Calculated properties

compound & space group & system & functional & result \\
\hline
CuBTeSe & Cc, no. 9 & - & DFT (r2SCAN) & atomic volume 19 Å3/atom \\
ScTeSe & Cmcm, no. 63 & - & r2SCAN+rVV10, from the Fermi surface & average plasma frequency ωp 3.42 eV \\
L10 MnAl & - & - & DFT (r2SCAN) & width of the hyperbolic energy window 0.00 eV; C* (CIE L*C*h) 4; CIELAB L* 76; a* 2; CIE 1976 colour parameter b* 4; lowest plasma energy ħω_p over all polarisations 3.29 eV \\
Cd₄TeSe₃ & Pmm2, no. 25 & - & hybrid DFT (HSE06) & calculated electronic band gap 1.3 eV \\
Hf₇N₈ & P-1, no. 2 & - & DFT (r2SCAN) & shear modulus of elasticity 170 GPa; Young's modulus 415 GPa \\
pyrite-type CdS2 & Pa-3 & - & r2SCAN+rVV10 & net spin moment 0.0 μB per atom \\
Mg4Se3S & R3m & - & Boltzmann equation in r2SCAN & coherence fraction κC/(κP + κC) at 300 K from r2SCAN BTE calculations 0.97 %; anisotropy factor κ_lat(max)/κ_lat(min) at T = 300 K from the BTE with the r2SCAN meta-GGA 1.47; minimum principal component of κph(300 K) from the BTE at the r²SCAN level 12.90 W/mK; mean relative spectral width of the phonon modes at 300 K from Boltzmann transport theory at the r²SCAN level 0.72 %; direction-averaged lattice contribution to the thermal conductivity at 300 K from Boltzmann transport theory at the r2SCAN level 16.95 W/mK \\
Au₂SiTe₂Se & Imm2, no. 44 & - & r2SCAN+rVV10 & formation energy per atom 0.0 eV atom⁻¹ \\
ZrIn & P4/mmm, no. 123 & (101)-oriented surface & DFT (r2SCAN) & specific surface energy 1.3 J/m² \\
Ti3C2N & P-3m1 & spin-orbit: if heavy & r2SCAN with the coupling to phonons & Sommerfeld constant from r2SCAN with any spin-orbit coupling correction included 4.03 mJ/(mol K²) \\
ZnBe₂Te₃ & Cc, no. 9 & - & hybrid DFT (HSE06) & calculated electronic band gap 2.8 eV \\
monoclinic WO₃ & P2₁/c, no. 14 & - & Boltzmann equation in r2SCAN & coherence fraction κC/(κP + κC) at 300 K from r2SCAN BTE calculations 11.24 %; anisotropy factor κ_lat(max)/κ_lat(min) at T = 300 K from the BTE with the r2SCAN meta-GGA 1.89; smallest principal value of the lattice thermal conductivity tensor at 300 K calculated with the r²SCAN functional 5.30 W/mK; mean relative spectral width of the phonon modes at 300 K from Boltzmann transport theory at the r²SCAN level 1.84 %; direction-averaged lattice contribution to the thermal conductivity at 300 K from Boltzmann transport theory at the r2SCAN level 7.07 W/mK \\
wurtzite-stannite Cu₂MgSiS₄ & - & - & MPB, on r2SCAN+rVV10 with the gap of HSE06 & shortest wavelength with anomalous dispersion in a waveguide 675 nm \\
Na₃Cu₂FeO₆ & C2/m, no. 12 & - & r2SCAN+U & calculated electronic band gap 0.1 eV \\
PtSiSb & Pbca, no. 61 & - & DFT (r2SCAN) & calculated electronic band gap 0.2 eV \\
Al₂TeSe₄ & I4/m, no. 87 & - & r2SCAN+rVV10 & net spin moment 0.0 μB per atom \\
BaSb₂O₆ & P-31m, no. 162 & - & the Bethe-Salpeter equation for an X-ray absorption spectrum (on r2SCAN's bands) & σ_abs at the first O K-edge XAS peak (BSE) 2.33 Mb \\
Ca2PdGe3 & P6/mmm & - & DFT (r2SCAN) & 300 K resistivity of 8-nm-wide square nanowires from r2SCAN, corrected for spin-orbit interaction where applicable 37.2 μΩ-cm; electron transport relaxation time τtr at 300 K (Drude model, r2SCAN, incl. any SOC correction) 14.0 fs; ρph(77 K) from Ziman's formula (r2SCAN, with any SOC correction) 5.40 μΩ-cm; plasma frequency (r2SCAN, with any SOC correction) 3.39 eV; relative increase in electron-phonon resistivity with temperature at 300 K in r²SCAN (spin-orbit correction included, if any) 0.356 % per K; maximum-to-minimum directional resistivity ratio from r2SCAN with any spin-orbit coupling correction 1.35 \\
CaLa₂Te₄ & I-42d, no. 122 & - & r2SCAN+rVV10 & calculated density 6.13 g/cm³; energy relative to competing phases 19 meV/atom; cohesive energy of the solid 4.83 eV atom⁻¹ \\
Ti5TaC6 & C2/m & (10-1) surface & DFT (r2SCAN) & specific surface energy 1.7 J/m² \\
Zr₃SiO₈ & P-43m, no. 215 & - & hybrid DFT (HSE06) & calculated electronic band gap 5.6 eV \\
Mg₂SnGeAs₄ & I-4, no. 82 & - & hybrid DFT (HSE06) & calculated electronic band gap 1.4 eV \\
BeSiP2 & I-42d & - & r2SCAN's bands fitted to HSE06's (with spin-orbit coupling) & input bandgap (HSE06+SOC) 1.85 eV \\
BaPd4Ga6 & P-6m2 & - & r2SCAN, from the optical spectrum & conduction-electron plasma energy 5.01 eV \\
Hf₂Pd₂Au & I4/mmm, no. 139 & - & DFT (r2SCAN) & net spin moment 0.0 μB per atom \\
Na₂FeAlSi₄O₁₂ & C2, no. 5 & - & PBEsol+DMFT at 600 K with no U on the anions, paramagnetic, at long wavelengths & long-wavelength refractive index from DMFT 1.72 \\
Mn3Co4Al & I4/mmm & - & phonons alone in PBEsol, with the spins held in order, at 300 K & phonon-limited electrical resistivity at 300 K 37.39 μΩ-cm \\
La₅GeTe₄ & I4/m, no. 87 & - & the bands' velocities (r2SCAN, with PBEsol's spin-orbit correction) & plasma frequency (r2SCAN, with any SOC correction) 3.83 eV \\
MgGa₂SiN₄ & I-42m, no. 121 & - & Boltzmann equation in the hybrid HSE06 & relative coherence contribution to the lattice thermal conductivity at 300 K (BTE, HSE06) 0.17 %; lattice thermal conductivity anisotropy ratio κ_max/κ_min at 300 K (BTE, HSE06) 1.10; HSE06 lattice thermal conductivity along the least conductive direction at 300 K 81.98 W/mK; average phonon broadening relative to mode frequency at 300 K from the BTE with the HSE06 hybrid functional 0.37 %; average lattice thermal conductivity at 300 K from the Boltzmann transport equation (HSE06) 87.42 W/mK \\
SmSbO₄ & P2₁/c, no. 14 & - & r2SCANh & high-frequency dielectric constant ε∞ 3.90; min ω_opt(Γ) 67 cm⁻¹; highest zone-centre vibrational frequency including the LO shift 805 cm⁻¹ \\
Cu2Te2Se & P-1 & - & DFT (r2SCAN) & bulk modulus B0 37 GPa \\
MgGe(PO₄)₂ & C2/m, no. 12 & - & DFT (r2SCAN) & net spin moment 0.0 μB per atom \\